DFT results

ordered Hf$_{0.5}$Zr$_{0.5}$O$_2$ in Pc, lanthanum–hydrogen defect pair (La$_{Zr}$–H$_{i}$), polar orthorhombic phase, alternating Hf and Zr (001) layers, charge state -2, C1 symmetry by PBEsol at r2SCAN's lattice → bond length r(H–Hf) at the defect centre (96-site cell, one-point Brillouin-zone sampling) 2.057 Å
polar orthorhombic HfO$_2$ in Pca2$_1$, hydrogen–hydrogen defect pair (H$_{i}$–H$_{i}$), C1 geometry, q = -2 by PBEsol at r2SCAN's lattice → length of the shortest H–Hf bond at the defect center in a supercell of 96 lattice sites with single-k-point sampling 1.908 Å, mean H–Hf distance (2 Hf neighbours) at the defect H with the longer distance to its nearest Hf, 96-site cell, 1 k-point 1.981 Å